Calculated properties

Task: estimate the PBE result for ZrOsP in P-62m, hexagonal (no spin).
Answer: incompressibility 230 GPa

Task: estimate the r²SCAN+rVV10 result for Rb3MoBr6 in P6322.
Answer: E_form -1.45 eV/atom

Task: estimate the HSE06 result for Cs2SnO2F2 in I4/mmm, tetragonal.
Answer: calculated bandgap 2.52 eV

Q: What does r2SCAN give for SiAs2O4 in P42/m?
A: The E_form is -1.66 eV/atom.

Task: estimate the r²SCAN+rVV10 result for K2CuFeI6 in P21/c.
Answer: E_form -0.78 eV/atom

Task: estimate the HSE06 result for CdHfO3 in R-3, rhombohedral.
Answer: calculated bandgap 4.57 eV

Task: estimate the r2SCAN result for LuCuSe2 in P3m1, trigonal.
Answer: clamped-ion permittivity ε_∞ computed with the r2SCAN functional 8.61

Task: estimate the r2SCAN result for Na3Mn4O8 in C2/m, monoclinic.
Answer: largest atom-resolved magnetic moment 3.28 μB, volume magnetization μ_0M 0.50 T and energetic preference for ferromagnetism over the lowest-lying alternative ordering -40 meV per magnetic atom

Q: What does r2SCAN give for NdZn3As3 in P63/mmc, hexagonal?
A: The E_form is -0.68 eV/atom.

Task: estimate the r2SCAN result for GdBeB in P-6m2.
Answer: modulus of rigidity (G) 73.9 GPa and E-modulus 180 GPa

Task: estimate the r²SCAN+rVV10 result for Cu(OH)F in Pc, monoclinic.
Answer: E_compound − E_competing phases 16 meV per atom

Task: estimate the r2SCAN result for Rb2AuAlC6 in Pmm2, orthorhombic.
Answer: E_form 0.22 eV/atom

Q: What does r²SCAN0 give for cubic K2LiAlF6?
A: The net magnetization is 0.00 μ_B/atom.

Task: estimate the r²SCAN+rVV10 result for KTlTe2 in I-4, tetragonal.
Answer: atomic volume 34.2 Å^3/atom

Q: What does r2SCAN give for LiBe6H13 in P21/c?
A: The E_form is -0.13 eV/atom.

Q: What does r²SCAN+rVV10 give for RbAuSe2 in P2/m, monoclinic?
A: The volumetric mass density is 6.23 g/cm³, the E_compound − E_competing phases is 16 meV per atom and the cohesive energy per atom is 3.19 eV/atom.

Q: What does HSE06 give for BaAl2Se2S2 in C2, monoclinic?
A: The net magnetization is 0.00 μ_B/atom.

Q: What does r2SCAN give for CsSn in P42/nmc, tetragonal?
A: The net magnetization is 0.00 μ_B/atom.

Q: What does r2SCAN give for NaLiMg2F6 in R3?
A: The volumetric mass density is 2.97 g/cm³, the E_compound − E_competing phases is 29 meV per atom and the cohesive energy per atom is 4.65 eV/atom.

Q: What does r2SCAN give for LaNi3Cu2As3 in Cmcm?
A: The E_form is -0.53 eV/atom.

Q: What does r2SCAN give for Cd3ZnS4 in P-4m2, tetragonal?
A: The net magnetization is 0.00 μ_B/atom.

Q: What does r2SCAN give for Ba3InS4Cl in I4/mcm, tetragonal?
A: The net magnetization is 0.00 μ_B/atom.

Q: What does r2SCAN give for LiMgBN2 in R3m, rhombohedral?
A: The net magnetization is 0.00 μ_B/atom.

Task: estimate the r²SCAN+U result for FeCrF7 in Imma, orthorhombic.
Answer: calculated direct gap E_g^dir 1.13 eV